Crystal, Space group, Case, Functional, Remark, Result
cubic CdSeS, "P213, no. 198", "temperature: 600, bands: hse06, carriers: holes, doping: 19", "strained cells' levels (r²SCAN, without spin-orbit coupling)", -, holes' deformation potential 2.5 eV
orthorhombic ZnPt2O5, "Pnma, no. 62", -, HSE06, -, volume 12.4 Å³/atom
hexagonal BaRu3Ge2, "P6/mmm, no. 191", -, r²SCAN, -, bulk modulus 143 GPa
monoclinic PbAuF5, "C2/c, no. 15", -, r²SCAN+rVV10, -, magnetic moment 0.00 μB/atom
monoclinic Ge5As4P25, "C2, no. 5", -, HSE06, -, calculated least direct gap 0.85 eV; calculated band gap with spin-orbit coupling 0.85 eV
cubic Cs2Ge2O3Se2, "P-43m, no. 215", -, HSE06, -, calculated band gap 3.53 eV
orthorhombic Na2N, "Cmm2, no. 35", -, rev-vdW-DF2, -, formation energy -0.01 eV/atom
monoclinic Zn2BeTe3, "Cc, no. 9", -, "r²SCAN, on the structure from HSE06, of the electrons alone, at long wavelengths", -, refractive index in r2SCAN 2.751; birefringence in r2SCAN 0.023
tetragonal WGe2, "I4/mmm, no. 139", -, "r²SCAN, from the optical spectrum", -, plasma energy of the free electrons 2.95 eV
dolomite-type MnSn(BO3)2, -, -, r²SCAN+U, -, shear modulus 73 GPa; Young's modulus 189 GPa
tetragonal PbNb4O6, "P4/mmm, no. 123", -, r²SCAN, -, magnetic moment 0.00 μB/atom
orthorhombic CuSi2O5, "Pnnm, no. 58", -, r²SCAN, the magnetic order is undecided, largest atomic moment 0.71 μB; magnetisation 0.11 T; lead of parallel spins over the best other order -1 meV per magnetic atom